Relaxed structures from a DFT study of these cases:
- an O vacancy with added H and OH near the interface of SiO2 on Si(001) (model 2)
- an O vacancy near the interface of SiO2 on Si(001) (model 2)

They can include metastable forms and reference structures, such as a clean host or a free molecule. Learned potentials proposed many of the starting structures, and made any amorphous part.

A periodic cell (H8O84Si167, charge -1, net moment 1 μB), relaxed in r2SCAN:
259
Lattice="12.1738 0 0 0 12.1738 0 0.0833 -0.0539 29.9199" pbc="T T T"
H 12.117 8.178 0.041
Si 9.07 6.952 0.2
Si 7.033 10.753 0.535
O 7.857 7.945 0.644
Si 4.111 5.249 0.66
Si 0.939 0.415 0.813
O 8.593 5.576 0.905
O 3.859 6.801 1.045
H 3.527 1.244 1.084
Si 10.064 3.018 1.076
Si 11.164 7.758 1.084
O 2.048 11.426 1.129
Si 4.914 1.765 1.207
Si 0.026 4.103 1.216
Si 10.914 11.649 1.248
Si 7.321 8.846 1.933
O 2.988 9.105 1.864
Si 6.145 0.058 2.207
Si 8.735 4.597 2.219
Si 1.137 2.339 2.291
Si 4.739 3.762 2.361
Si 3.542 7.657 2.404
Si 2.514 10.567 2.445
Si 9.919 1.159 2.464
Si 12.057 6.075 2.457
Si 10.994 9.661 2.454
Si 6.742 4.281 3.521
Si 5.59 8.008 3.492
Si 7.93 0.669 3.624
Si 9.031 9.194 3.61
Si 4.35 11.503 3.607
Si 2.96 3.008 3.673
Si 1.8 6.684 3.696
Si 10.268 5.469 3.806
Si 0.637 10.227 3.818
Si 11.642 1.821 3.862
Si 6.127 6.134 4.879
Si 3.677 1.17 4.967
Si 7.306 2.487 4.975
Si 2.394 4.844 5.04
Si 9.644 7.358 5.035
Si 4.939 9.718 5.003
Si 8.491 11.001 5.005
Si 10.965 3.667 5.145
Si 0.045 12.114 5.117
Si 1.22 8.437 5.162
Si 5.486 1.839 6.34
Si 4.292 5.489 6.297
Si 1.887 0.575 6.406
Si 9.107 3.044 6.415
Si 7.857 6.712 6.391
Si 11.501 7.893 6.432
Si 3.102 9.103 6.394
Si 6.703 10.369 6.394
Si 10.333 11.548 6.396
Si 0.613 4.279 6.473
Si 6.095 0.021 7.732
Si 4.879 3.669 7.708
Si 3.677 7.276 7.737
Si 9.738 1.207 7.751
Si 1.247 2.409 7.76
Si 8.499 4.883 7.757
Si 12.144 6.096 7.811
Si 7.282 8.541 7.759
Si 10.937 9.737 7.773
Si 2.472 10.931 7.759
Si 7.923 0.593 9.101
Si 11.581 1.794 9.109
Si 3.064 3.053 9.105
Si 6.684 4.256 9.118
Si 10.319 5.468 9.147
Si 1.833 6.724 9.116
Si 5.464 7.923 9.119
Si 9.11 9.134 9.121
Si 0.616 10.345 9.106
Si 4.278 11.587 9.102
Si 3.663 1.221 10.479
Si 7.296 2.398 10.458
Si 10.944 3.612 10.466
Si 2.439 4.884 10.455
Si 6.088 6.102 10.469
Si 9.724 7.324 10.482
Si 1.217 8.545 10.498
Si 4.852 9.767 10.459
Si 8.533 10.968 10.488
Si 12.195 12.151 10.499
Si 9.12 2.973 11.818
Si 0.598 4.267 11.795
Si 4.264 5.49 11.822
Si 7.906 6.728 11.838
Si 11.539 7.949 11.849
Si 6.671 10.39 11.799
Si 1.854 0.586 11.863
Si 5.486 1.801 11.851
Si 3.037 9.193 11.852
Si 10.372 11.538 11.874
Si 1.251 2.456 13.142
Si 8.507 4.834 13.101
Si 12.104 6.084 13.139
Si 3.654 7.341 13.146
Si 9.736 1.169 13.236
Si 4.914 3.661 13.171
Si 7.299 8.614 13.153
Si 6.037 12.135 13.247
Si 10.982 9.738 13.303
Si 2.436 10.964 13.319
Si 1.775 6.729 14.409
Si 11.618 1.862 14.504
Si 3.101 3.022 14.493
Si 6.742 4.277 14.532
Si 10.264 5.446 14.494
Si 5.496 7.959 14.49
Si 7.872 0.528 14.587
Si 9.072 9.199 14.597
Si 0.625 10.352 14.735
Si 4.275 11.499 14.734
Si 2.567 4.959 15.677
Si 7.42 2.449 15.841
Si 6.328 6.214 15.807
Si 9.332 7.172 15.772
Si 10.996 3.682 15.874
Si 12.165 0.137 16
Si 3.688 1.268 15.966
Si 1.168 8.367 15.99
Si 4.853 9.563 16.103
Si 8.483 10.979 16.124
O 7.835 6.707 16.422
H 10.824 9.561 16.899
Si 0.738 4.42 17.03
Si 4.218 6.014 17.039
Si 11.172 8.104 16.981
Si 10.113 0.247 17.234
Si 5.597 1.984 17.192
Si 9.366 2.586 17.196
Si 3.217 8.211 17.296
Si 1.839 0.778 17.351
Si 6.745 9.949 17.525
O 0.551 5.821 17.913
O 5.37 3.339 18.071
H 2.225 11.762 18.155
O 6.058 0.859 18.268
Si 1.529 2.837 18.509
H 12.063 5.911 18.605
O 11.123 7.779 18.612
O 9.116 3.335 18.668
Si 4.275 4.356 18.697
O 3.028 8.529 18.907
O 2.948 3.476 19.036
Si 6.046 11.602 19.003
O 9.96 10.093 19.195
Si 7.156 8.406 19.39
Si 10.517 11.601 19.381
O 6.19 7.08 19.47
O 4.556 11.376 19.62
O 8.697 7.902 19.66
Si 10.17 8.57 19.651
O 0.513 2.859 19.789
O 12.089 11.639 19.844
O 4.845 4.891 20.118
O 7.102 11.665 20.242
Si 8.915 3.176 20.266
Si 2.954 8.323 20.509
O 9.682 0.033 20.639
O 7.918 1.947 20.57
H 6.756 9.211 20.569
Si 5.351 6.325 20.651
O 2.344 0.003 20.804
O 1.444 7.935 20.945
Si 8.155 0.417 21.032
O 10.344 2.873 20.957
O 8.264 4.478 20.987
O 4.049 7.23 21.02
O 10.963 8.62 21.045
Si 3.684 11.263 20.969
Si 11.926 2.7 21.195
O 3.288 9.724 21.227
Si 0.767 12.055 21.169
Si 12.216 7.879 21.748
O 0.17 1.253 21.782
O 11.769 6.325 21.777
O 6.313 5.982 21.921
O 4.579 11.732 22.222
O 0.17 3.803 22.288
Si 7.347 4.782 22.302
O 0.67 10.911 22.283
H 7.977 0.254 22.477
O 6.591 3.412 22.752
Si 12.041 5.241 22.934
O 0.136 8.582 23.217
O 8.252 5.227 23.578
Si 12.237 10.169 23.567
O 1.171 5.763 23.711
Si 4.609 0.012 23.766
O 4.965 1.58 23.763
O 10.727 10.721 23.78
O 10.828 5.272 23.983
Si 6.124 2.638 24.097
O 3.149 11.908 24.41
Si 9.436 4.78 24.598
O 5.722 11.4 24.619
O 9.552 3.164 24.704
O 7.341 1.835 24.819
O 8.218 10.633 24.757
O 5.616 6.354 24.947
O 6.33 8.88 24.939
O 0.977 10.481 24.873
O 3.254 5.204 25.011
Si 9.74 11.084 25.012
O 5.515 3.743 25.095
O 9.683 0.528 25.208
Si 1.67 5.393 25.188
Si 6.738 10.39 25.341
Si 8.848 1.903 25.426
Si 4.761 5.096 25.501
Si 2.4 10.971 25.487
O 0.989 3.969 25.604
Si 6.062 7.601 25.872
O 3.331 9.703 25.869
O 9.224 5.449 26.061
O 1.298 6.617 26.185
O 10.316 10.171 26.213
O 2.929 2.46 26.567
O 7.402 7.243 26.7
O 0.468 1.549 26.804
Si 1.39 2.906 26.77
O 4.877 7.91 26.927
O 2.165 11.749 26.88
O 8.79 2.225 27.004
O 6.686 10.536 26.969
O 4.745 5.17 27.115
H 3.637 2.654 27.193
Si 8.297 6.021 27.263
Si 3.748 8.999 27.278
O 12.031 8.501 27.479
Si 1.105 7.43 27.579
Si 11.136 9.87 27.564
Si 0.915 0.226 27.666
O 7.318 4.815 27.747
O 12.016 11.206 27.834
O 2.44 8.297 27.916
O 5.442 2.923 28.07
O 1.137 3.692 28.141
O 5.521 0.301 28.243
Si 5.784 4.514 28.152
O 4.43 10.063 28.303
Si 5.85 10.873 28.352
O 9.288 0.147 28.477
Si 8.891 1.718 28.522
O 9.166 6.594 28.507
O 0.93 6.278 28.719
O 10.011 9.785 28.748
Si 5.874 1.677 29.034
O 1.28 0.744 29.157
O 7.47 1.83 29.277
Si 1.317 4.787 29.298
O 9.896 2.647 29.378
O 5.503 5.133 29.607
Si 9.398 11.094 29.577
O 2.895 4.722 29.725

A periodic cell (H8O84Si167, charge -1, net moment 1 μB), relaxed in r2SCAN:
259
Lattice="12.1738 0 0 0 12.1738 0 0.0833 -0.0539 29.9199" pbc="T T T"
H 12.105 8.18 0.041
Si 9.063 6.952 0.209
Si 7.027 10.755 0.532
Si 4.111 5.254 0.659
O 7.85 7.944 0.651
Si 0.939 0.413 0.802
O 8.589 5.575 0.914
O 3.863 6.804 1.047
H 3.527 1.246 1.087
Si 10.068 3.019 1.081
Si 11.159 7.757 1.088
O 2.048 11.426 1.126
Si 4.913 1.769 1.206
Si 0.03 4.104 1.21
Si 10.913 11.647 1.242
Si 7.316 8.849 1.937
O 2.991 9.105 1.866
Si 6.146 0.06 2.205
Si 8.737 4.595 2.225
Si 1.141 2.338 2.284
Si 4.741 3.765 2.361
Si 3.544 7.657 2.407
Si 2.515 10.568 2.442
Si 9.924 1.156 2.465
Si 12.06 6.072 2.457
Si 10.993 9.662 2.454
Si 6.744 4.276 3.527
Si 5.591 8.005 3.498
Si 7.934 0.665 3.624
Si 9.032 9.191 3.611
Si 4.353 11.502 3.607
Si 2.964 3.005 3.673
Si 1.802 6.679 3.698
Si 10.274 5.464 3.81
Si 0.64 10.223 3.817
Si 11.65 1.817 3.862
Si 6.13 6.129 4.886
Si 3.683 1.167 4.97
Si 7.311 2.481 4.979
Si 2.398 4.839 5.044
Si 9.648 7.353 5.037
Si 4.941 9.716 5.006
Si 8.494 10.997 5.007
Si 10.972 3.661 5.148
Si 0.054 12.109 5.118
Si 1.223 8.432 5.163
Si 5.493 1.83 6.346
Si 4.295 5.479 6.306
Si 1.897 0.565 6.41
Si 9.115 3.034 6.418
Si 7.863 6.705 6.395
Si 11.507 7.885 6.435
Si 3.106 9.093 6.398
Si 6.707 10.361 6.397
Si 10.342 11.538 6.394
Si 0.621 4.269 6.479
Si 6.101 0.01 7.737
Si 4.886 3.657 7.718
Si 3.682 7.268 7.745
Si 9.749 1.194 7.75
Si 1.256 2.397 7.766
Si 8.507 4.874 7.76
Si 12.151 6.087 7.816
Si 7.286 8.533 7.764
Si 10.944 9.729 7.775
Si 2.48 10.919 7.765
Si 7.937 0.576 9.1
Si 11.59 1.776 9.113
Si 3.072 3.03 9.118
Si 6.695 4.246 9.124
Si 1.84 6.71 9.125
Si 5.47 7.915 9.129
Si 9.117 9.123 9.124
Si 0.623 10.331 9.111
Si 4.289 11.569 9.111
Si 10.327 5.456 9.152
Si 3.667 1.193 10.496
Si 7.313 2.379 10.452
Si 10.953 3.595 10.465
Si 2.449 4.866 10.461
Si 6.101 6.096 10.477
Si 9.734 7.314 10.487
Si 1.226 8.534 10.506
Si 4.865 9.757 10.481
Si 8.541 10.952 10.496
Si 12.2 12.132 10.509
Si 5.51 1.772 11.841
Si 9.133 2.952 11.819
Si 0.609 4.237 11.796
Si 4.276 5.476 11.824
Si 7.921 6.723 11.849
Si 6.692 10.373 11.824
Si 1.855 0.549 11.887
Si 11.549 7.936 11.857
Si 3.042 9.183 11.866
Si 10.379 11.516 11.885
Si 4.942 3.632 13.145
Si 8.521 4.817 13.094
Si 12.123 6.062 13.128
Si 3.668 7.332 13.149
Si 9.742 1.148 13.243
Si 1.257 2.427 13.152
Si 7.328 8.602 13.191
Si 10.984 9.718 13.323
Si 6.05 12.122 13.264
Si 2.42 10.925 13.367
Si 1.789 6.707 14.4
Si 11.623 1.816 14.518
Si 3.138 2.992 14.461
Si 6.752 4.263 14.518
Si 10.283 5.428 14.478
Si 5.506 7.955 14.501
Si 7.885 0.523 14.609
Si 9.103 9.19 14.657
Si 4.276 11.491 14.745
Si 0.591 10.301 14.803
Si 2.631 4.932 15.626
Si 6.328 6.194 15.799
Si 9.339 7.133 15.789
Si 7.437 2.459 15.85
Si 11.018 3.658 15.855
Si 3.695 1.265 15.972
Si 1.117 8.269 16.034
Si 12.154 0.115 16.063
Si 4.851 9.563 16.108
Si 8.486 10.983 16.166
O 7.837 6.667 16.413
Si 0.827 4.311 16.938
Si 4.228 6.002 17.03
Si 5.601 2.006 17.189
Si 9.382 2.612 17.212
Si 11.2 7.642 17.176
Si 10.102 0.242 17.31
Si 3.213 8.195 17.28
Si 1.861 0.753 17.384
Si 6.729 9.977 17.547
H 0.672 5.477 17.839
O 10.914 9.046 17.991
O 5.368 3.347 18.09
H 2.26 11.713 18.145
O 6.065 0.87 18.246
Si 1.562 2.822 18.52
H 10.87 5.779 18.476
O 11.227 6.669 18.527
O 9.16 3.452 18.647
Si 4.283 4.374 18.715
O 3.048 8.534 18.886
Si 6.053 11.644 19.035
O 2.955 3.498 19.077
Si 7.266 8.412 19.325
O 8.841 7.941 19.366
Si 10.17 8.878 19.432
O 6.319 7.077 19.465
Si 10.399 11.764 19.543
O 4.553 11.419 19.627
O 0.478 2.893 19.74
O 9.614 10.358 19.717
O 11.995 11.72 19.916
O 4.866 4.955 20.112
Si 8.911 3.319 20.249
O 7.089 11.804 20.284
O 7.827 2.149 20.509
Si 3.001 8.344 20.491
Si 5.425 6.376 20.64
O 11.214 8.613 20.614
H 6.989 9.194 20.555
O 9.654 0.422 20.721
O 2.314 0.081 20.761
Si 3.638 11.316 20.95
O 10.336 3.042 20.963
O 8.269 4.615 20.988
O 4.176 7.346 20.995
O 1.557 7.801 20.956
Si 8.078 0.646 21.052
Si 0.746 -0.015 21.183
Si 11.916 2.802 21.172
O 3.205 9.783 21.183
Si 0.074 7.883 21.591
O 0.161 1.365 21.784
O 11.69 6.383 21.772
O 6.316 6.03 21.954
O 0.217 3.899 22.245
O 4.526 11.759 22.216
Si 7.359 4.838 22.324
O 0.701 11.048 22.326
H 7.86 0.522 22.495
O 6.618 3.452 22.761
Si 12.029 5.312 22.918
O 12.236 8.661 23.027
Si 12.227 10.204 23.518
O 8.256 5.268 23.608
O 4.97 1.599 23.743
O 1.15 5.841 23.709
Si 4.588 0.034 23.76
O 10.72 10.756 23.766
O 10.833 5.278 23.987
Si 6.121 2.664 24.092
O 3.133 11.926 24.415
Si 9.445 4.798 24.611
O 5.707 11.412 24.597
O 9.545 3.181 24.706
O 8.206 10.657 24.737
O 7.327 1.863 24.837
O 0.979 10.417 24.841
O 6.326 8.895 24.933
O 3.24 5.243 24.994
O 5.612 6.371 24.95
Si 9.729 11.102 25
O 5.487 3.762 25.081
O 9.669 0.545 25.211
Si 1.655 5.43 25.173
Si 6.728 10.41 25.324
Si 8.839 1.923 25.432
Si 4.743 5.119 25.493
Si 2.382 10.96 25.466
O 0.985 3.997 25.582
Si 6.065 7.619 25.871
O 3.335 9.712 25.86
O 9.242 5.46 26.078
O 1.286 6.64 26.189
O 10.303 10.176 26.195
O 2.922 2.472 26.54
Si 1.386 2.931 26.747
O 7.411 7.261 26.69
O 0.462 1.574 26.796
O 4.885 7.929 26.932
O 2.124 11.739 26.855
O 8.791 2.243 27.01
O 6.678 10.559 26.954
O 4.722 5.179 27.109
H 3.631 2.67 27.163
Si 8.294 6.035 27.263
Si 3.749 9.015 27.274
O 12.029 8.525 27.483
Si 1.102 7.451 27.583
Si 11.12 9.887 27.551
Si 0.895 0.242 27.651
O 7.301 4.832 27.729
O 11.978 11.238 27.82
O 2.44 8.316 27.913
O 5.432 2.935 28.064
O 1.145 3.719 28.12
Si 5.77 4.527 28.14
O 5.525 0.317 28.239
O 4.425 10.085 28.296
Si 5.848 10.889 28.341
O 9.267 0.158 28.483
Si 8.884 1.732 28.527
O 9.155 6.598 28.516
O 0.933 6.298 28.724
O 9.994 9.795 28.736
Si 5.87 1.695 29.031
O 1.277 0.743 29.145
O 7.463 1.858 29.279
Si 1.317 4.801 29.29
O 9.898 2.649 29.384
O 5.498 5.141 29.599
Si 9.388 11.099 29.575
O 2.892 4.729 29.728

A periodic cell (H8O84Si167, charge -2), relaxed in r2SCAN:
259
Lattice="12.1738 0 0 0 12.1738 0 0.0833 -0.0539 29.9199" pbc="T T T"
H 12.104 8.169 0.031
Si 9.064 6.947 0.203
Si 7.032 10.754 0.538
O 7.857 7.948 0.638
Si 4.109 5.248 0.663
Si 0.939 0.414 0.815
O 8.578 5.569 0.899
O 3.86 6.801 1.043
H 3.524 1.25 1.067
Si 10.065 3.019 1.071
Si 11.159 7.753 1.084
O 2.049 11.425 1.125
Si 4.912 1.765 1.205
Si 0.023 4.101 1.217
Si 10.917 11.646 1.243
Si 7.323 8.846 1.935
O 2.989 9.106 1.855
Si 6.144 0.058 2.209
Si 8.736 4.595 2.218
Si 1.141 2.338 2.289
Si 4.739 3.762 2.361
Si 3.545 7.659 2.404
Si 10.994 9.66 2.449
Si 2.516 10.566 2.443
Si 9.92 1.16 2.456
Si 12.059 6.073 2.456
Si 6.744 4.28 3.519
Si 5.593 8.011 3.49
Si 7.932 0.669 3.62
Si 9.031 9.193 3.607
Si 4.349 11.505 3.607
Si 2.963 3.005 3.674
Si 1.804 6.683 3.697
Si 10.266 5.47 3.801
Si 0.638 10.226 3.816
Si 11.641 1.821 3.859
Si 6.125 6.134 4.872
Si 3.68 1.17 4.967
Si 7.308 2.488 4.969
Si 2.397 4.843 5.04
Si 9.651 7.358 5.033
Si 4.941 9.719 5
Si 8.494 11.001 5.001
Si 10.963 3.669 5.142
Si 0.047 12.113 5.117
Si 1.221 8.438 5.163
Si 5.49 1.84 6.34
Si 4.294 5.49 6.296
Si 1.889 0.575 6.407
Si 9.107 3.043 6.414
Si 7.861 6.71 6.384
Si 11.504 7.892 6.437
Si 3.105 9.104 6.393
Si 6.706 10.37 6.391
Si 10.335 11.547 6.397
Si 0.614 4.278 6.471
Si 6.099 0.021 7.732
Si 4.882 3.67 7.71
Si 3.679 7.275 7.737
Si 9.741 1.209 7.75
Si 1.249 2.408 7.759
Si 8.504 4.883 7.755
Si 12.15 6.095 7.812
Si 7.286 8.541 7.754
Si 10.942 9.737 7.773
Si 2.473 10.931 7.759
Si 7.926 0.592 9.101
Si 11.583 1.795 9.11
Si 3.068 3.052 9.105
Si 6.687 4.256 9.117
Si 10.322 5.468 9.146
Si 1.838 6.724 9.118
Si 5.468 7.923 9.116
Si 9.112 9.134 9.119
Si 0.618 10.347 9.107
Si 4.282 11.586 9.102
Si 3.666 1.221 10.478
Si 7.3 2.398 10.456
Si 10.947 3.615 10.468
Si 2.445 4.883 10.455
Si 6.09 6.103 10.466
Si 9.728 7.324 10.483
Si 1.219 8.548 10.5
Si 4.857 9.766 10.457
Si 8.536 10.969 10.487
Si 12.196 12.153 10.501
Si 5.489 1.802 11.849
Si 9.123 2.975 11.819
Si 0.603 4.27 11.797
Si 4.269 5.489 11.822
Si 7.909 6.729 11.838
Si 6.676 10.39 11.8
Si 1.856 0.585 11.864
Si 11.541 7.952 11.852
Si 3.041 9.192 11.85
Si 10.373 11.541 11.873
Si 1.257 2.457 13.141
Si 8.512 4.834 13.103
Si 12.105 6.086 13.139
Si 3.657 7.339 13.146
Si 9.739 1.173 13.236
Si 4.918 3.663 13.174
Si 7.304 8.614 13.156
Si 6.04 12.134 13.248
Si 10.984 9.739 13.303
Si 2.44 10.963 13.316
Si 1.778 6.73 14.409
Si 11.621 1.867 14.504
Si 3.106 3.022 14.496
Si 6.743 4.281 14.535
Si 10.265 5.452 14.497
Si 5.499 7.954 14.49
Si 7.876 0.529 14.587
Si 9.082 9.193 14.598
Si 0.628 10.352 14.732
Si 4.279 11.496 14.735
Si 2.564 4.956 15.68
Si 7.421 2.45 15.838
Si 6.328 6.215 15.81
Si 9.334 7.171 15.782
Si 10.993 3.689 15.878
Si 12.17 0.138 15.996
Si 3.695 1.266 15.965
Si 1.174 8.371 15.991
Si 4.86 9.561 16.101
Si 8.489 10.979 16.119
O 7.833 6.71 16.433
H 10.827 9.569 16.9
Si 0.734 4.423 17.033
Si 4.22 6.011 17.035
Si 11.175 8.113 16.968
Si 10.115 0.25 17.23
Si 5.602 1.984 17.191
Si 9.366 2.584 17.192
Si 1.845 0.776 17.348
Si 3.225 8.207 17.29
Si 6.751 9.946 17.521
O 0.568 5.815 17.935
O 5.374 3.333 18.082
H 2.231 11.765 18.16
O 6.067 0.86 18.271
Si 1.532 2.836 18.503
H 12.041 5.936 18.584
O 11.134 7.783 18.605
O 9.111 3.327 18.67
Si 4.277 4.356 18.693
O 3.031 8.53 18.904
O 2.949 3.478 19.037
Si 6.053 11.599 18.998
O 9.966 10.094 19.199
Si 7.162 8.406 19.385
Si 10.523 11.603 19.373
O 6.201 7.077 19.47
Si 10.178 8.569 19.642
O 4.562 11.379 19.622
O 8.705 7.902 19.658
O 0.526 2.846 19.795
O 12.094 11.64 19.845
O 4.845 4.891 20.119
O 7.106 11.662 20.242
Si 8.918 3.171 20.267
Si 2.961 8.323 20.503
O 9.689 0.034 20.636
O 7.923 1.945 20.587
Si 5.355 6.325 20.646
H 6.765 9.204 20.571
O 2.348 0.005 20.811
O 1.453 7.932 20.949
Si 8.162 0.41 21.031
O 10.35 2.873 20.956
O 8.269 4.474 20.991
O 4.057 7.234 21.019
O 10.97 8.616 21.041
Si 3.688 11.263 20.966
Si 11.931 2.696 21.194
O 3.291 9.725 21.226
Si 0.77 12.055 21.169
Si 12.222 7.876 21.744
O 0.17 1.249 21.789
O 11.774 6.322 21.774
O 6.315 5.979 21.92
O 4.583 11.732 22.222
O 0.172 3.799 22.29
Si 7.346 4.778 22.3
O 0.673 10.908 22.281
H 7.987 0.237 22.476
O 6.586 3.409 22.748
Si 12.041 5.238 22.932
O 0.138 8.578 23.215
O 8.246 5.219 23.583
Si 12.238 10.165 23.562
O 1.167 5.762 23.713
Si 4.609 0.009 23.765
O 4.962 1.579 23.769
O 10.727 10.716 23.774
O 10.822 5.271 23.976
Si 6.125 2.636 24.095
O 3.15 11.903 24.408
Si 9.435 4.775 24.597
O 5.723 11.399 24.618
O 9.557 3.159 24.7
O 7.345 1.832 24.812
O 8.217 10.628 24.752
O 5.606 6.356 24.943
O 6.327 8.878 24.935
O 0.976 10.478 24.87
O 3.253 5.191 25.001
Si 9.739 11.078 25.007
O 5.523 3.744 25.093
O 9.684 0.522 25.2
Si 1.671 5.391 25.188
Si 6.738 10.388 25.34
Si 8.85 1.898 25.422
Si 4.759 5.093 25.498
Si 2.399 10.968 25.485
O 0.984 3.97 25.605
Si 6.06 7.6 25.87
O 3.329 9.7 25.867
O 9.225 5.443 26.06
O 1.31 6.62 26.182
O 10.316 10.163 26.205
O 2.932 2.47 26.556
O 7.403 7.238 26.689
O 0.47 1.548 26.799
Si 1.39 2.907 26.771
O 4.878 7.912 26.927
O 2.166 11.75 26.876
O 8.793 2.22 26.998
O 6.687 10.532 26.966
O 4.74 5.169 27.111
H 3.634 2.638 27.195
Si 8.295 6.017 27.262
Si 3.749 9.001 27.28
O 12.034 8.499 27.47
Si 1.108 7.428 27.579
Si 11.134 9.867 27.56
Si 0.914 0.225 27.665
O 7.31 4.812 27.738
O 12.015 11.204 27.819
O 2.441 8.298 27.917
O 5.436 2.921 28.066
O 1.139 3.688 28.142
O 5.528 0.303 28.231
Si 5.778 4.511 28.151
O 4.431 10.069 28.297
Si 5.856 10.875 28.354
O 9.282 0.142 28.472
Si 8.893 1.715 28.52
O 9.161 6.59 28.505
O 0.928 6.273 28.711
O 10.009 9.784 28.741
Si 5.874 1.677 29.033
O 1.279 0.74 29.153
O 7.47 1.839 29.267
Si 1.315 4.784 29.302
O 9.905 2.641 29.368
O 5.5 5.135 29.602
Si 9.396 11.091 29.579
O 2.896 4.727 29.717
